Relaxed structures from a DFT study of these cases:
- a Si vacancy with added 3 H near the interface of Si4O5N2 on Si(001)
- a Si vacancy near the interface of Si4O5N2 on Si(001)

They can include metastable forms and reference structures, such as a clean host or a free molecule. Learned potentials proposed many of the starting structures, and made any amorphous part.

A periodic cell (H9N22O54Si153, charge -1), relaxed in r2SCAN:
238
Lattice="11.5491 0 0 0 11.5491 0 -0.5436 -0.5228 28.8671" pbc="T T T"
O 10.905 7.296 0.157
O 0.395 11.347 0.29
O 3.305 11.322 0.316
Si 10.3 11.416 0.491
Si 2.198 3.554 0.637
Si 9.296 3.846 0.584
O 5.155 6.021 0.589
Si 4.574 7.53 0.649
Si 4.948 11.247 0.623
Si 5.206 3.285 0.822
Si 9.461 7.447 0.999
Si 2.273 7.586 1.008
Si 1.846 11.348 1.112
Si 9.561 1.785 1.81
O 5.557 8.07 1.831
Si 5.472 5.236 2.039
Si 1.787 5.521 2.007
Si 9.549 9.579 1.956
Si 5.488 1.455 2.127
Si 1.836 1.826 2.22
Si 9.364 5.521 2.235
Si 5.533 9.66 2.287
Si 1.818 9.421 2.372
Si 7.584 1.718 3.263
Si 11.355 1.856 3.407
Si 7.382 5.608 3.426
Si 11.401 5.558 3.419
Si 7.615 9.652 3.391
Si 3.642 5.557 3.496
Si 11.338 9.453 3.508
Si 3.696 1.723 3.621
Si 3.686 9.563 3.736
Si 7.497 3.648 4.735
Si 7.496 7.611 4.711
Si 7.584 -0.067 4.821
Si 11.356 7.496 4.808
Si 11.366 11.445 4.78
Si 3.698 3.685 4.907
Si 11.381 3.703 4.852
Si 3.696 7.508 4.869
Si 3.642 11.447 5.046
Si 9.411 7.529 6.136
Si 9.482 -0.107 6.193
Si 1.748 3.682 6.233
Si 5.641 3.673 6.21
Si 9.42 3.702 6.159
Si 1.736 7.531 6.186
Si 5.636 7.553 6.184
Si 5.657 11.425 6.221
Si 1.67 11.434 6.253
Si 9.423 5.627 7.543
Si 1.714 9.472 7.536
Si 9.45 9.475 7.509
Si 1.731 1.782 7.612
Si 5.626 1.771 7.588
Si 9.467 1.797 7.567
Si 1.749 5.626 7.579
Si 5.648 5.624 7.553
Si 5.616 9.478 7.551
Si 3.685 1.757 8.925
Si 7.544 1.771 8.926
Si 3.7 5.633 8.922
Si 7.535 5.627 8.949
Si 11.36 5.631 8.93
Si 3.652 9.492 8.876
Si 7.54 9.481 8.904
Si 11.363 9.482 8.905
Si 11.376 1.784 8.963
Si -0.158 -0.162 10.311
Si 3.672 -0.167 10.283
Si 7.527 -0.151 10.286
Si -0.159 3.699 10.305
Si 3.694 3.679 10.271
Si 7.525 3.68 10.279
Si -0.163 7.586 10.28
Si 3.666 7.593 10.265
Si 7.53 7.576 10.284
Si 5.591 -0.158 11.646
Si 9.449 -0.151 11.648
Si 9.445 3.647 11.618
Si 5.607 3.699 11.645
Si 9.467 7.599 11.627
Si 5.588 7.655 11.625
Si 1.782 -0.182 11.693
Si 1.785 3.672 11.656
Si 1.754 7.558 11.672
Si 9.49 5.609 12.856
Si 5.507 5.7 12.886
Si 9.44 1.747 13.037
Si 5.57 1.753 13.009
Si 1.79 5.595 13.002
Si 9.435 9.511 13.041
Si 1.758 1.75 13.057
Si 1.841 9.459 13.1
Si 5.616 9.54 13.101
Si 7.518 5.788 14.042
Si -0.196 5.429 14.262
Si -0.171 9.425 14.343
Si -0.19 1.669 14.417
Si 7.486 1.731 14.378
Si 3.686 1.8 14.438
Si 3.695 5.762 14.403
Si 7.562 9.619 14.504
Si 3.763 9.393 14.556
Si 7.325 3.868 15.281
Si -0.096 7.395 15.478
Si 7.574 7.552 15.605
Si 3.639 3.8 15.727
Si -0.18 -0.269 15.802
Si 3.727 -0.129 15.802
Si -0.279 3.552 15.809
Si 7.623 -0.014 16.048
Si 3.668 7.506 16.014
H 1.257 7.392 16.124
Si 9.069 3.859 16.731
Si 9.545 7.091 16.75
Si 5.629 4.473 16.798
Si 5.769 6.835 16.886
Si 1.703 4.133 17.045
Si 1.743 0.103 17.053
H 1.71 1.602 17.051
H 1.563 5.596 17.247
Si 5.57 -0.032 17.291
N 9.317 5.434 17.391
Si 9.686 -0.047 17.467
O 8.316 2.768 17.782
O 5.358 10.116 18.19
O 6.056 3.963 18.348
H 0.118 7.961 18.264
O 1.066 8.205 18.266
N 5.654 1.346 18.431
N 9.859 7.63 18.428
O 10.255 1.106 18.535
O 2.016 3.529 18.544
O 6.276 6.971 18.475
O 9.484 10.223 18.459
Si 6.906 2.603 18.598
Si 9.716 5.983 18.931
Si 1.836 -0.049 19.42
Si 9.391 8.933 19.427
O 11.132 5.402 19.458
O 3.329 8.693 19.477
Si 4.395 9.925 19.503
N 3.563 -0.1 19.613
Si 1.724 8.457 19.709
Si 4.55 1.311 19.797
Si 7.124 7.034 19.842
Si 10.856 1.325 20.043
N 1.033 1.468 20.019
N 7.801 8.635 19.99
O 7.416 2.303 20.102
Si 1.931 2.999 20.06
N 8.491 5.91 20.101
N 1.212 10.068 20.235
N 3.491 2.498 20.612
O 1.34 7.107 20.644
O 7.541 -0.335 20.78
Si 0.457 5.696 20.796
O 10.367 9.049 20.775
O 5.383 9.645 20.763
O 10.533 0.022 20.94
O 10.151 2.531 20.882
H 6.15 6.802 20.911
O 1.351 4.299 20.959
Si 6.987 9.712 21.027
Si 7.061 1.16 21.217
Si -0.15 10.245 21.247
N 5.386 1.136 21.351
Si 9.016 5.636 21.71
N 10.755 5.864 22.018
H 2.945 0.466 22.114
Si 3.9 1.577 22.086
O 8.624 4.151 22.229
Si 9.259 2.667 22.251
O 8.02 1.624 22.437
O 8.099 6.68 22.549
O 7.286 9.25 22.57
O 0.404 10.43 22.77
Si 7.22 7.803 23.296
O 5.633 7.409 23.363
O 10.186 2.43 23.551
O 3.956 2.034 23.655
H 1.291 4.761 23.72
Si 10.963 6.162 23.704
O 10.81 7.749 24.065
Si 0.976 10.921 24.224
H 7.068 4.395 24.314
N 0.861 5.462 24.309
O 3.22 8.092 24.339
O 2.499 -0.062 24.388
O 9.654 5.539 24.455
Si 4.701 7.507 24.683
O 0.071 0.599 24.75
Si 3.578 1.037 24.922
N 7.833 7.749 24.902
Si 10.459 1.692 24.959
N 7.109 4.954 25.156
N 0.874 9.493 25.158
Si 8.386 6.088 25.305
Si 10.901 8.758 25.338
O 4.904 0.258 25.428
O 4.595 6.022 25.37
O 9.785 9.923 25.417
O 9.173 0.928 25.583
Si 2.195 8.509 25.55
N 5.376 8.613 25.815
O 10.908 2.834 25.997
Si 1.35 5.554 25.963
Si 7.058 8.827 26.02
N 7.266 10.549 26.016
O 3.032 1.955 26.138
Si 5.734 5.142 26.157
O 1.81 7.082 26.22
Si 8.892 11.019 26.23
O 2.481 4.476 26.392
Si 5.929 -0.087 26.654
O 10.866 7.922 26.717
O 2.966 9.383 26.658
N 5.103 3.67 26.787
N 8.867 6.152 26.933
Si 3.407 3.292 27.012
N 0.01 5.271 27.012
Si 4.46 9.095 27.172
O 6.484 1.293 27.299
Si -0.402 3.639 27.365
O 6.293 6.03 27.408
Si 10.453 6.517 27.421
O 7.456 8.378 27.537
O 9.227 11.019 27.822
Si 6.089 2.753 27.921
Si 7.625 6.793 27.939
N 5.107 10.529 27.884
O 0.741 2.831 28.164
O 4.379 7.877 28.213
O 7.461 3.433 28.444
O 9.931 3.645 28.398
H 1.21 7.315 28.521
N 3.2 2.989 28.726

A periodic cell (H9N22O54Si153, charge -1), relaxed in r2SCAN:
238
Lattice="11.5491 0 0 0 11.5491 0 -0.5436 -0.5228 28.8671" pbc="T T T"
O 10.896 7.297 0.16
O 0.383 11.347 0.287
O 3.293 11.322 0.312
Si 10.287 11.418 0.488
Si 2.188 3.553 0.634
Si 9.287 3.847 0.584
O 5.141 6.02 0.585
Si 4.561 7.529 0.645
Si 4.936 11.246 0.621
Si 5.198 3.284 0.821
Si 9.45 7.447 0.999
Si 2.259 7.586 1.003
Si 1.834 11.348 1.109
Si 9.547 1.785 1.808
O 5.541 8.069 1.831
Si 5.458 5.236 2.036
Si 1.772 5.521 2.002
Si 9.534 9.58 1.953
Si 5.475 1.454 2.126
Si 1.823 1.825 2.217
Si 9.349 5.521 2.235
Si 5.517 9.659 2.284
Si 1.802 9.42 2.368
Si 7.569 1.718 3.261
Si 11.341 1.856 3.405
Si 7.366 5.609 3.424
Si 11.386 5.557 3.417
Si 7.599 9.651 3.387
Si 3.626 5.557 3.492
Si 11.322 9.453 3.505
Si 3.682 1.722 3.618
Si 3.67 9.561 3.732
Si 7.479 3.648 4.732
Si 7.479 7.611 4.708
Si 7.566 -0.068 4.816
Si 11.339 7.495 4.805
Si 11.348 11.445 4.779
Si 3.679 3.685 4.903
Si 11.363 3.702 4.851
Si 3.679 7.507 4.865
Si 3.624 11.445 5.041
Si 9.392 7.529 6.133
Si 9.461 -0.108 6.19
Si 1.73 3.682 6.23
Si 5.62 3.673 6.206
Si 9.4 3.701 6.156
Si 1.719 7.531 6.182
Si 5.618 7.553 6.181
Si 1.653 11.433 6.25
Si 5.638 11.423 6.215
Si 5.63 5.623 7.55
Si 9.404 5.627 7.54
Si 1.695 9.472 7.532
Si 5.598 9.478 7.547
Si 9.431 9.474 7.506
Si 1.708 1.781 7.608
Si 5.599 1.769 7.58
Si 9.438 1.796 7.563
Si 1.729 5.625 7.576
Si 3.662 1.755 8.922
Si 7.51 1.77 8.922
Si 3.682 5.632 8.917
Si 7.516 5.627 8.947
Si 11.341 5.631 8.927
Si 3.634 9.492 8.871
Si 7.521 9.481 8.902
Si 11.344 9.481 8.902
Si 11.348 1.78 8.952
Si -0.189 -0.16 10.302
Si 3.642 -0.169 10.282
Si 7.507 -0.15 10.284
Si -0.19 3.693 10.292
Si 3.667 3.679 10.268
Si 7.503 3.679 10.276
Si -0.185 7.585 10.277
Si 3.644 7.595 10.259
Si 7.521 7.576 10.282
Si 5.565 -0.155 11.64
Si 9.426 -0.158 11.647
Si 9.421 3.644 11.613
Si 1.751 3.668 11.642
Si 5.582 3.697 11.641
Si 9.451 7.598 11.634
Si 5.571 7.656 11.613
Si 1.746 -0.183 11.686
Si 1.736 7.561 11.666
Si 9.494 5.6 12.849
Si 5.513 5.704 12.879
Si 9.431 1.744 13.03
Si 1.731 1.751 13.048
Si 5.558 1.753 13.011
Si 1.716 5.591 12.981
Si 9.443 9.511 13.049
Si 1.766 9.462 13.097
Si 5.62 9.539 13.093
Si 7.523 5.781 14.034
Si -0.23 5.505 14.306
Si 3.649 5.694 14.336
Si -0.204 1.667 14.421
Si 7.48 1.724 14.373
Si 3.665 1.806 14.425
Si -0.205 9.33 14.403
Si 3.722 9.487 14.495
Si 7.562 9.612 14.503
Si 7.344 3.86 15.277
Si 0.095 7.373 15.623
Si 7.623 7.542 15.6
Si 3.635 3.792 15.732
Si 3.711 -0.096 15.823
Si -0.275 3.571 15.791
Si 3.851 7.532 15.839
Si -0.19 11.256 15.782
Si 7.622 -0.019 16.046
Si 9.09 3.864 16.733
Si 9.634 7.092 16.7
Si 5.644 4.452 16.789
H 2.705 7.518 16.772
Si 5.854 6.808 16.908
Si 1.713 0.104 17.059
H 1.671 1.602 17.053
Si 1.701 4.134 17.051
Si 5.575 -0.031 17.292
H 1.596 5.599 17.262
N 9.332 5.44 17.381
Si 9.697 -0.043 17.462
O 8.322 2.775 17.782
H 0.175 7.954 18.221
O 5.352 10.112 18.181
O 6.052 3.955 18.344
O 1.115 8.213 18.274
N 5.661 1.343 18.434
N 9.864 7.64 18.412
O 10.264 1.114 18.53
O 2.025 3.515 18.542
O 6.288 6.968 18.496
O 9.488 10.237 18.463
Si 6.915 2.602 18.598
Si 9.724 6.002 18.916
Si 1.839 -0.046 19.427
Si 9.405 8.935 19.414
O 11.139 5.417 19.456
O 3.345 8.692 19.491
Si 4.403 9.93 19.509
N 3.568 -0.097 19.612
Si 1.739 8.462 19.732
Si 4.555 1.313 19.799
Si 7.149 7.044 19.86
Si 10.859 1.328 20.041
N 1.037 1.469 20.026
N 7.814 8.646 19.991
O 7.419 2.308 20.104
Si 1.935 2.998 20.063
N 8.505 5.918 20.098
N 1.225 10.071 20.251
N 3.495 2.499 20.614
O 1.351 7.111 20.658
O 7.553 -0.326 20.786
Si 0.46 5.701 20.796
O 10.377 9.05 20.77
O 5.398 9.658 20.762
O 10.535 0.023 20.935
O 10.153 2.532 20.881
H 6.167 6.815 20.922
O 1.354 4.302 20.954
Si 7.002 9.72 21.03
Si 7.066 1.166 21.221
Si -0.149 10.247 21.249
N 5.391 1.139 21.353
Si 9.025 5.639 21.707
N 10.76 5.865 22.02
H 2.953 0.463 22.115
Si 3.904 1.577 22.088
O 8.63 4.155 22.227
Si 9.264 2.671 22.25
O 8.022 1.633 22.441
O 8.104 6.682 22.547
O 7.293 9.252 22.573
O 0.394 10.436 22.776
Si 7.223 7.803 23.295
O 5.634 7.412 23.361
O 10.191 2.431 23.549
O 3.955 2.035 23.657
H 1.282 4.751 23.728
Si 10.963 6.162 23.707
O 10.81 7.748 24.069
Si 0.971 10.924 24.229
H 7.067 4.393 24.313
N 0.859 5.461 24.312
O 3.218 8.091 24.337
O 2.494 -0.06 24.386
O 9.652 5.539 24.455
Si 4.699 7.507 24.679
O 0.069 0.602 24.761
Si 3.573 1.038 24.922
N 7.831 7.748 24.902
Si 10.454 1.694 24.96
N 7.106 4.952 25.154
N 0.87 9.494 25.159
Si 8.383 6.087 25.304
Si 10.897 8.759 25.34
O 4.899 0.258 25.429
O 4.592 6.021 25.364
O 9.781 9.924 25.417
Si 2.192 8.509 25.548
O 9.166 0.929 25.578
N 5.373 8.611 25.814
O 10.895 2.839 25.998
Si 1.346 5.556 25.966
Si 7.054 8.826 26.019
N 7.26 10.549 26.014
O 3.025 1.956 26.137
Si 5.73 5.141 26.154
O 1.805 7.084 26.219
Si 8.885 11.021 26.227
O 2.477 4.478 26.394
Si 5.923 -0.088 26.655
O 10.86 7.924 26.72
O 2.963 9.384 26.655
N 5.097 3.67 26.785
N 8.862 6.152 26.934
Si 3.401 3.292 27.012
N 0.005 5.273 27.015
Si 4.456 9.094 27.17
O 6.478 1.292 27.299
Si -0.41 3.641 27.367
O 6.287 6.03 27.405
Si 10.447 6.519 27.423
O 7.451 8.377 27.536
O 9.217 11.023 27.819
Si 6.082 2.753 27.92
Si 7.618 6.792 27.937
N 5.1 10.528 27.884
O 0.734 2.83 28.16
O 4.371 7.875 28.21
O 7.455 3.434 28.439
O 9.925 3.647 28.403
H 1.197 7.317 28.517
N 3.191 2.988 28.725

A periodic cell (H9N22O54Si153, charge -1), relaxed in r2SCAN:
238
Lattice="11.5491 0 0 0 11.5491 0 -0.5436 -0.5228 28.8671" pbc="T T T"
O 10.894 7.325 0.12
O 3.303 11.332 0.343
O 0.398 11.359 0.307
Si 9.29 3.842 0.528
Si 10.301 11.42 0.498
O 5.112 6.035 0.586
Si 4.552 7.554 0.645
Si 4.947 11.264 0.627
Si 2.174 3.573 0.674
Si 5.157 3.283 0.819
Si 9.467 7.468 0.989
Si 2.258 7.601 1.026
Si 1.844 11.362 1.131
Si 9.566 1.799 1.8
O 5.553 8.078 1.824
Si 5.461 5.241 2.019
Si 1.8 5.539 2.038
Si 9.566 9.587 1.967
Si 5.486 1.467 2.136
Si 1.841 1.835 2.247
Si 9.406 5.521 2.192
Si 5.545 9.668 2.278
Si 1.824 9.435 2.392
Si 7.592 1.726 3.256
Si 11.354 1.862 3.413
Si 7.407 5.6 3.382
Si 11.409 5.563 3.427
Si 7.626 9.653 3.386
Si 3.662 5.569 3.51
Si 11.347 9.463 3.523
Si 3.706 1.726 3.638
Si 3.705 9.573 3.739
Si 7.513 3.657 4.723
Si 7.517 7.602 4.688
Si 7.596 -0.063 4.814
Si 11.37 7.501 4.812
Si 11.375 11.454 4.79
Si 3.715 3.692 4.915
Si 11.391 3.707 4.858
Si 3.717 7.52 4.873
Si 3.661 11.45 5.059
Si 9.423 7.532 6.13
Si 9.49 -0.104 6.196
Si 1.763 3.687 6.235
Si 5.663 3.678 6.21
Si 9.43 3.706 6.159
Si 1.755 7.537 6.184
Si 5.664 7.556 6.176
Si 5.679 11.43 6.227
Si 1.686 -0.111 6.257
Si 5.673 5.63 7.548
Si 9.443 5.633 7.537
Si 1.735 9.475 7.536
Si 5.646 9.478 7.549
Si 9.469 9.475 7.507
Si 1.751 1.786 7.613
Si 5.653 1.776 7.595
Si 9.479 1.799 7.569
Si 1.771 5.633 7.575
Si 3.707 1.76 8.926
Si 7.567 1.769 8.944
Si -0.167 5.641 8.922
Si 3.725 5.639 8.914
Si 7.559 5.631 8.943
Si -0.164 9.485 8.903
Si 3.679 9.494 8.872
Si 7.567 9.479 8.908
Si -0.156 1.785 8.957
Si -0.136 -0.159 10.307
Si 3.698 -0.167 10.283
Si 7.564 -0.162 10.3
Si -0.137 3.707 10.287
Si 3.72 3.688 10.265
Si 7.56 3.692 10.279
Si -0.139 7.591 10.279
Si 3.692 7.597 10.262
Si 7.565 7.571 10.284
Si 5.618 -0.167 11.647
Si 1.804 3.681 11.637
Si 5.637 3.688 11.632
Si 9.484 3.662 11.614
Si 5.619 7.644 11.617
Si 9.498 7.598 11.634
Si 1.802 -0.171 11.689
Si 9.49 -0.162 11.665
Si 1.782 7.571 11.67
Si 9.547 5.615 12.87
Si 5.574 5.684 12.875
Si 5.623 1.748 13
Si 1.792 1.771 13.042
Si 9.482 1.76 13.019
Si 1.793 5.601 12.986
Si 1.84 9.471 13.102
Si 5.675 9.521 13.096
Si 9.483 9.493 13.066
Si 7.572 5.782 14.049
Si -0.152 5.473 14.31
Si 3.722 5.679 14.343
Si -0.153 1.721 14.396
Si 7.542 1.743 14.365
Si 3.732 1.821 14.404
Si -0.136 9.44 14.407
Si 3.788 9.5 14.513
Si 7.603 9.632 14.523
Si 7.398 3.868 15.295
Si -0.14 7.407 15.583
Si 7.621 7.549 15.597
Si 3.718 3.786 15.75
Si -0.167 -0.189 15.785
Si 3.762 -0.06 15.809
Si -0.248 3.589 15.813
Si 3.919 7.516 15.833
Si 7.673 0.021 16.04
H 0.998 7.228 16.505
Si 9.12 3.855 16.78
Si 5.712 4.462 16.825
Si 9.523 7.056 16.845
H 2.794 7.31 16.765
Si 5.885 6.812 16.929
H 1.855 1.834 17.017
Si 1.793 3.338 17.046
Si 1.773 11.101 17.02
Si 5.635 0.063 17.274
O 1.722 9.459 17.379
Si 9.71 -0.055 17.487
N 9.353 5.402 17.464
O 8.36 2.753 17.793
O 5.508 10.223 18.171
N 5.686 1.435 18.404
O 6.148 4.015 18.377
O 9.499 10.178 18.412
O 6.331 7.009 18.489
N 9.833 7.588 18.472
O 10.228 1.081 18.571
Si 6.965 2.629 18.634
O 2.004 3.755 18.615
Si 1.829 8.884 18.928
Si 9.762 5.957 19.035
H 1.18 7.592 19.032
O 3.445 8.809 19.221
Si 1.871 0.115 19.273
Si 9.441 8.916 19.439
Si 4.477 10.023 19.438
N 3.605 -0.014 19.517
O 11.138 5.358 19.584
Si 4.573 1.386 19.776
N 1.031 1.52 19.887
Si 7.162 7.045 19.885
N 1.199 10.189 19.9
N 7.85 8.638 20.026
Si 10.864 1.317 20.073
O 7.449 2.287 20.127
Si 1.901 3.022 20.089
N 8.457 5.876 20.138
N 3.489 2.53 20.588
O 10.464 9.044 20.726
O 5.4 9.686 20.727
O 7.552 -0.343 20.776
O 10.104 2.478 20.919
H 6.132 6.857 20.907
O 10.652 0.002 20.978
Si 0.412 5.509 21.036
Si 7.001 9.706 21.037
O 1.125 3.982 21.113
Si 0.002 10.204 21.118
Si 7.063 1.139 21.235
N 5.385 1.165 21.328
O 1.416 6.647 21.32
Si 8.894 5.539 21.768
H 2.932 0.482 22.069
Si 3.888 1.595 22.064
N 10.565 5.677 22.114
O 8.429 4.055 22.242
Si 9.203 2.636 22.283
O 8.007 1.541 22.478
O 7.98 6.596 22.609
O 7.256 9.224 22.58
O 0.679 10.333 22.598
Si 7.159 7.782 23.319
O 5.567 7.425 23.381
O 3.946 2.026 23.639
O 10.124 2.472 23.591
H 1.556 5.755 23.637
Si 10.87 6.173 23.71
O 10.629 7.79 23.955
Si 1.016 10.851 24.111
N 0.82 5.593 24.329
O 2.501 -0.077 24.395
H 7.015 4.398 24.352
O 3.164 8.077 24.372
O 0.01 0.499 24.523
O 9.637 5.539 24.581
Si 4.649 7.52 24.703
Si 3.56 1.045 24.913
Si 10.499 1.645 24.916
N 7.767 7.749 24.93
N 0.827 9.449 25.088
N 7.06 4.953 25.196
Si 8.328 6.094 25.343
Si 10.837 8.737 25.253
O 4.898 0.293 25.434
O 4.553 6.041 25.403
O 9.743 9.911 25.424
O 9.225 0.927 25.627
Si 2.14 8.494 25.578
N 5.326 8.647 25.823
O -0.452 2.714 25.965
Si 1.305 5.583 25.971
Si 7.011 8.847 26.036
N 7.248 10.57 26.032
O 3.004 1.964 26.128
Si 5.687 5.162 26.187
Si 8.884 11.019 26.241
O 1.839 7.08 26.326
O 2.425 4.486 26.422
O 10.841 7.858 26.614
Si 5.917 -0.057 26.658
O 2.903 9.425 26.657
N 5.056 3.685 26.807
Si 3.36 3.301 27.008
N -0.053 5.236 26.983
N 8.795 6.164 26.977
Si 4.4 9.14 27.166
O 6.484 1.32 27.311
Si -0.417 3.589 27.312
O 6.235 6.054 27.445
Si 10.404 6.499 27.384
O 7.395 8.404 27.563
O 9.215 10.994 27.84
Si 6.04 2.766 27.932
N 5.072 10.566 27.881
Si 7.568 6.822 27.969
O 9.795 3.524 28.189
O 4.329 7.934 28.229
O 0.651 2.85 28.267
O 7.362 3.477 28.538
H 1.17 7.323 28.551
N 3.15 2.985 28.729

A periodic cell (H9N22O54Si153, charge -1), relaxed in r2SCAN:
238
Lattice="11.5491 0 0 0 11.5491 0 -0.5436 -0.5228 28.8671" pbc="T T T"
O 10.909 7.294 0.155
O 0.394 11.348 0.297
O 3.305 11.323 0.323
Si 10.298 11.415 0.493
Si 2.199 3.557 0.639
Si 9.299 3.846 0.58
O 5.152 6.022 0.593
Si 4.948 11.247 0.623
Si 4.573 7.532 0.652
Si 5.205 3.286 0.822
Si 9.464 7.445 0.994
Si 2.271 7.588 1.008
Si 1.845 11.35 1.116
Si 9.559 1.786 1.809
O 5.549 8.069 1.843
Si 5.471 5.235 2.04
Si 1.786 5.523 2.009
Si 9.548 9.576 1.955
Si 5.486 1.456 2.129
Si 1.835 1.828 2.222
Si 9.366 5.521 2.232
Si 5.53 9.661 2.288
Si 1.815 9.421 2.374
Si 7.581 1.719 3.262
Si 11.352 1.857 3.407
Si 7.383 5.608 3.423
Si 11.399 5.558 3.42
Si 7.613 9.651 3.389
Si 3.64 5.558 3.498
Si 11.335 9.454 3.509
Si 3.694 1.723 3.622
Si 3.683 9.564 3.738
Si 7.493 3.649 4.734
Si 7.493 7.611 4.708
Si 7.579 -0.067 4.818
Si 11.352 7.496 4.808
Si 11.359 11.447 4.781
Si 3.693 3.685 4.908
Si 11.376 3.703 4.853
Si 3.692 7.509 4.869
Si 3.637 11.448 5.046
Si 9.405 7.53 6.135
Si 9.474 -0.105 6.193
Si 1.742 3.683 6.232
Si 5.636 3.673 6.21
Si 9.413 3.702 6.159
Si 1.731 7.531 6.184
Si 5.632 7.554 6.183
Si 5.651 11.426 6.22
Si 1.664 11.434 6.252
Si 9.416 5.628 7.541
Si 1.706 9.472 7.532
Si 5.61 9.479 7.548
Si 9.443 9.476 7.508
Si 1.722 1.782 7.609
Si 5.617 1.77 7.588
Si 9.453 1.798 7.569
Si 1.741 5.627 7.577
Si 5.642 5.624 7.552
Si 3.674 1.758 8.923
Si 7.529 1.771 8.933
Si 3.692 5.633 8.919
Si 7.528 5.628 8.947
Si 11.352 5.632 8.928
Si 3.644 9.493 8.871
Si 7.533 9.483 8.903
Si 11.356 9.483 8.902
Si 11.366 1.782 8.957
Si -0.17 -0.16 10.306
Si 3.658 -0.167 10.28
Si 7.522 -0.154 10.292
Si -0.173 3.696 10.297
Si 3.678 3.681 10.271
Si 7.511 3.685 10.282
Si -0.175 7.588 10.276
Si 3.656 7.595 10.259
Si 7.526 7.577 10.28
Si 5.576 -0.151 11.64
Si 9.434 3.636 11.611
Si 5.588 3.698 11.646
Si 9.458 7.599 11.628
Si 5.579 7.658 11.616
Si 1.767 -0.172 11.689
Si 9.446 -0.155 11.654
Si 1.766 3.668 11.654
Si 1.744 7.563 11.665
Si 9.482 5.6 12.839
Si 5.508 5.707 12.882
Si 9.437 1.744 13.04
Si 5.563 1.753 13.012
Si 1.737 5.599 12.989
Si 9.439 9.506 13.049
Si 1.742 1.753 13.064
Si 1.806 9.466 13.091
Si 5.632 9.543 13.089
Si 7.518 5.766 14.033
Si -0.233 5.447 14.276
Si -0.2 1.665 14.431
Si 7.48 1.709 14.377
Si 3.678 1.808 14.435
Si 3.659 5.711 14.362
Si -0.179 9.419 14.374
Si 3.751 9.497 14.508
Si 7.564 9.626 14.51
Si 7.335 3.845 15.274
Si -0.11 7.399 15.53
Si 7.62 7.54 15.57
Si 3.636 3.798 15.738
Si -0.183 -0.271 15.818
Si 3.719 -0.089 15.833
Si -0.281 3.558 15.81
Si 3.891 7.554 15.869
Si 7.621 -0.019 16.067
H 1.216 7.292 16.136
Si 9.07 3.843 16.74
Si 5.647 4.451 16.795
Si 9.546 7.085 16.8
Si 5.882 6.805 16.92
H 2.804 7.607 16.884
H 1.696 1.617 16.994
Si 1.727 0.117 17.068
Si 1.7 4.133 17.057
Si 5.569 -0.038 17.319
H 1.577 5.596 17.272
N 9.28 5.414 17.391
Si 9.69 -0.061 17.493
O 8.307 2.748 17.778
O 1.06 8.335 18.075
O 5.343 10.111 18.198
O 6.056 3.955 18.343
N 5.653 1.345 18.443
O 2.041 3.509 18.532
O 6.314 6.975 18.495
N 9.717 7.597 18.45
O 9.452 10.213 18.465
O 10.249 1.096 18.552
Si 6.906 2.594 18.612
Si 9.662 5.963 18.946
Si 1.825 -0.039 19.425
O 11.067 5.345 19.449
Si 9.395 8.923 19.444
Si 1.662 8.469 19.492
O 3.328 8.692 19.497
Si 4.37 9.918 19.525
N 3.556 -0.088 19.611
Si 4.539 1.313 19.81
Si 7.137 7.052 19.889
N 1.024 1.486 20.022
N 7.801 8.649 20.04
Si 10.851 1.322 20.066
O 7.409 2.314 20.117
Si 1.923 3.011 20.063
N 8.452 5.88 20.132
N 1.193 10.086 20.182
O 1.294 7.114 20.507
N 3.484 2.51 20.618
Si 0.441 5.726 20.735
O 7.54 -0.318 20.806
O 10.365 9.051 20.786
O 5.38 9.676 20.779
O 10.13 2.529 20.89
O 1.341 4.322 20.926
H 6.125 6.828 20.924
O 10.536 0.024 20.97
Si 6.98 9.73 21.057
Si 7.052 1.172 21.239
Si -0.131 10.238 21.227
N 5.377 1.148 21.363
Si 9.018 5.635 21.727
N 10.757 5.878 22.003
H 2.93 0.483 22.121
Si 3.889 1.59 22.093
Si 9.254 2.67 22.267
O 8.631 4.157 22.268
O 8.002 1.643 22.461
O 8.104 6.692 22.561
O 7.27 9.27 22.605
O 0.437 10.415 22.755
Si 7.221 7.812 23.306
O 5.637 7.403 23.374
O 10.191 2.418 23.556
O 3.952 2.041 23.666
H 1.378 4.874 23.676
Si 10.97 6.174 23.687
O 10.803 7.76 24.054
Si 0.987 10.909 24.21
H 7.073 4.399 24.313
N 0.862 5.472 24.308
O 3.222 8.087 24.349
O 2.507 -0.069 24.394
O 9.669 5.55 24.459
O 0.075 0.582 24.743
Si 4.703 7.505 24.688
Si 3.578 1.036 24.926
N 7.835 7.751 24.913
Si 10.471 1.679 24.958
N 7.117 4.953 25.158
N 0.878 9.488 25.158
Si 8.393 6.09 25.302
Si 10.903 8.757 25.331
O 4.91 0.262 25.433
O 4.598 6.02 25.377
O 9.787 9.92 25.426
O 9.182 0.927 25.594
Si 2.196 8.505 25.558
N 5.378 8.613 25.822
O 10.927 2.819 25.998
Si 1.352 5.555 25.959
Si 7.06 8.827 26.027
N 7.269 10.549 26.024
O 3.034 1.949 26.149
Si 5.74 5.141 26.157
O 1.821 7.078 26.238
Si 8.895 11.018 26.234
O 2.482 4.474 26.391
Si 5.932 -0.086 26.657
O 10.87 7.916 26.71
O 2.966 9.382 26.667
N 5.105 3.669 26.788
N 8.868 6.149 26.935
Si 3.408 3.291 27.01
N 0.01 5.266 27.007
Si 4.46 9.097 27.174
O 6.49 1.292 27.308
Si -0.399 3.635 27.36
O 6.294 6.025 27.415
Si 10.455 6.514 27.416
O 7.455 8.377 27.547
O 9.225 11.016 27.829
Si 6.089 2.753 27.921
Si 7.627 6.79 27.938
N 5.107 10.532 27.888
O 0.738 2.832 28.174
O 4.384 7.883 28.223
O 9.927 3.638 28.387
O 7.457 3.437 28.452
H 1.206 7.318 28.523
N 3.199 2.993 28.729
